## Cs2Rb3PuO6 (C2/m, monoclinic)
hybrid DFT (HSE06) results
calculated least direct gap: 3.42 eV

## NdO(NO3) (Pcca)
hybrid DFT (HSE06) results
remark: 4f levels left out
calculated least direct gap: 4.50 eV

## KCuThSe3 (Cmcm, orthorhombic)
hybrid DFT (HSE06) results
calculated least direct gap: 2.56 eV
calculated band gap with spin-orbit coupling: 2.44 eV
calculated least direct gap with spin-orbit coupling: 2.53 eV

## SrHf(PO4)2 (C2/c, monoclinic)
hybrid DFT (HSE06) results
calculated least direct gap: 6.95 eV
calculated band gap with spin-orbit coupling: 6.93 eV
calculated least direct gap with spin-orbit coupling: 6.93 eV

## Y2Ti4O11 (C2/c, monoclinic)
hybrid DFT (HSE06) results
calculated least direct gap: 4.88 eV
calculated band gap with spin-orbit coupling: 4.88 eV

## Mg2CdWN4 (Pmn2_1, orthorhombic)
hybrid DFT (HSE06) results
calculated least direct gap: 3.93 eV
calculated band gap with spin-orbit coupling: 3.56 eV
calculated least direct gap with spin-orbit coupling: 3.93 eV

## RbTl2GeS3 (C2/m, monoclinic)
hybrid DFT (HSE06) results
calculated least direct gap: 2.43 eV
calculated band gap with spin-orbit coupling: 2.04 eV
calculated least direct gap with spin-orbit coupling: 2.20 eV

## C10H8I2N2Pd (C2/c, monoclinic)
hybrid DFT (HSE06) results
calculated least direct gap: 2.58 eV
calculated band gap with spin-orbit coupling: 2.40 eV
calculated least direct gap with spin-orbit coupling: 2.40 eV

## CsIn5S8 (C2/m, monoclinic)
hybrid DFT (HSE06) results
calculated least direct gap: 2.39 eV
calculated band gap with spin-orbit coupling: 2.32 eV

## Rb3Np2PuS6 (C2/m, monoclinic)
hybrid DFT (HSE06) results
calculated least direct gap: 1.66 eV

## Cs2Li4BiAs (Pmm2, orthorhombic)
hybrid DFT (HSE06) results
calculated least direct gap: 0.93 eV
calculated band gap with spin-orbit coupling: 0.75 eV
calculated least direct gap with spin-orbit coupling: 0.75 eV

## Sc2O2Se (I4/mmm, tetragonal)
hybrid DFT (HSE06) results
calculated least direct gap: 3.08 eV
calculated band gap with spin-orbit coupling: 1.91 eV